DFT results

[PBEsol] MoCo3Ge4 (R3): calculated E_gap = 0.00 eV
[LDA] Ge2STe (Cm): calculated direct band gap = 0.453 eV